First-principles data

| Crystal | Symmetry | System | Functional | Remark | Isotropic HFCC of titanium-47 [MHz] |
|---|---|---|---|---|---|
| anatase TiO₂ | I4₁/amd, #141 | N–N complex (N_O–N_O), charge +1, spin 1/2, about Cs symmetry, nucleus: Ti with 4 O at 1.88 to 1.93 Å and 2 N at 1.93 to 2.09 Å, 2.09 Å from the atom with the most spin | HSE | hardly checked against measurements for such a metal; this charge is never the stable one; much of the isotropic part may be the PAW potential's error; the orbital term is left out, and may be large | 3.97 |